## CsPt5Ga8 in P-3m1
DFT (r2SCAN) results
D<sub>calc</sub>: 9.86 g cm⁻³
decomposition energy (negative if stable): 78 meV atom⁻¹
atomization energy per atom: 4.24 eV/atom
DOS(E<sub>F</sub>): 0.41 per eV per atom

## RbAgTe in #2
r2SCAN+rVV10 results
atomic volume: 35.2 Å³/atom

## NaLi<sub>2</sub>Co<sub>4</sub>Ga<sub>5</sub> in #129
r2SCAN+rVV10 results
atomic volume: 15.4 Å³/atom

## Ba<sub>5</sub>In<sub>2</sub>Ga<sub>2</sub>Sn<sub>4</sub>Br<sub>2</sub> in #166
r2SCAN+rVV10 results
D<sub>calc</sub>: 5.55 g cm⁻³
decomposition energy (negative if stable): 42 meV atom⁻¹
atomization energy per atom: 3.65 eV/atom
DOS(E<sub>F</sub>): 0.10 per eV per atom

## LaNi<sub>2</sub>Ir<sub>3</sub> in #191, (0001) surface, treated as non-magnetic
DFT (r2SCAN) results
specific surface energy: 2.40 J m-2

## A15 Fe in #223
DFT (r2SCAN) results
largest local moment: 2.86 μB
magnetic polarization J: 2.61 T
absolute value of the spin polarization at E<sub>F</sub>: 71 %
energy by which FM order is favored over the best competing order: 241 meV per magnetic atom
experiment: Fe (Im-3m): saturation magnetisation 2.2 T (99% Fe); Fe (γ (fcc)): ordered moment 0.7 μB (for Fe, precipitates in fcc copper, 1.5-4.6 K, neutron diffraction)

## ZnGeS2 in P-3m1
r2SCAN+rVV10 results
atomic volume: 20.7 Å³/atom

## ThSb<sub>3</sub>N in #129
DFT (PBEsol) results
atomic volume: 25.0 Å³/atom

## MgV<sub>2</sub>Mo<sub>6</sub>S<sub>16</sub> in #58
DFT (r2SCAN) results
atomic volume: 18.6 Å³/atom

## Cs<sub>3</sub>BiS<sub>4</sub> in #62
hybrid DFT (HSE06) results
calculated E<sub>g</sub> (direct): 2.33 eV
calculated electronic band gap E<sub>g</sub> with SOC included: 2.33 eV

## Er<sub>7</sub>Os<sub>4</sub>Ag<sub>3</sub> in #123
DFT (r2SCAN) results
shear modulus: 47 GPa
modulus of elasticity: 122 GPa

## NbCu<sub>3</sub>Pb<sub>10</sub> in #87
DFT (r2SCAN) results
calculated energy band gap: 0.00 eV

## InSnNb<sub>2</sub>S<sub>4</sub> in #156
DFT (r2SCAN) results
net spin moment: 0.00 μB per atom

## ZnAl<sub>6</sub>SiP<sub>8</sub> in #156, (0001) surface
DFT (r2SCAN) results
specific surface energy: 1.05 J m-2

## Y<sub>2</sub>Ru<sub>3</sub>Si<sub>3</sub> in #129
DFT (r2SCAN) results
shear modulus: 76 GPa
modulus of elasticity: 193 GPa

## SiO<sub>2</sub> in #12, (001) surface
DFT (r2SCAN) results
ionization energy: 8.47 eV
experiment: SiO2 (amorphous): ionisation energy 9.4 eV